DFT results

Task: estimate the HSE06 hybrid DFT result for TiPt2 in Cmcm (remark: doubtful: it includes the strain energy of another functional's geometry).
Answer: formation energy per atom -1.01 eV/atom

Task: estimate the r2SCAN meta-GGA result for MgBe2SeS2 in Cc (-1.2% uniaxial strain along [001]).
Answer: ΔE vs. the undeformed cell 0.836 meV per atom and applied uniaxial stress (σ > 0 for tension) -1.246 GPa

Q: What does r2SCAN+D4 give for Al2Se5 in I4/m (uniaxial strain ε = -2% along [100])?
A: The average ε_∞ is 8.418 and the n_avg (long-wavelength limit, mean over directions) is 2.901.

Task: estimate the MS-B86bl result for MgGeAs2 (magnesium germanium arsenide) in I-42d (at 1.5 gigapascals).
Answer: average volume per atom 24.6 A^3/atom

Task: estimate the r2SCAN meta-GGA result for RbIrTe2 in P63/mmc.
Answer: average volume per atom 29.5 A^3/atom

Task: estimate the r2SCAN+D3(BJ) result for Cs2NaIrCl6 in Fm-3m (uniaxial strain ε = +0.8% along [110]).
Answer: static relative permittivity 5.9

Task: estimate the DFT (PBEsol) result for K2NaInBr4 in P2/m.
Answer: compression modulus 18 GPa

Task: estimate the DFT (PBEsol) result for Mg3TaRh4 in R-3m.
Answer: compression modulus 159 GPa